Calculated properties

We ran DD-PBE0 on HSE06 geometries on the V_{Al}-Hf_{Al} complex in θ-Al₂O₃ (C2/m) (charge 0, spin 1, on the Al site with 4 O at a mean 1.77 Å and the Al site with 4 O at a mean 1.77 Å, about Cs symmetry, nucleus: Al with 4 O at 1.74 to 1.79 Å, 1.79 Å from the atom with the most spin, mean of 2 alike) (remark: the ground state is unsure; the isotropic part lacks core polarization) and found that its ²⁷Al Fermi contact coupling A_iso is -14.2 MHz and its ²⁷Al anisotropic hyperfine constant b (A∥ = a + 2b) is 0.56 MHz.